BaAg2SiSe4 in I222, No. 23 by HSE06 -> formation energy per atom -0.93 eV atom⁻¹
LaLu2F3At6 in Cm, No. 8 by r2SCAN+D3(BJ) (remark: without LO-TO splitting) -> highest optical phonon frequency at Γ 277 cm^-1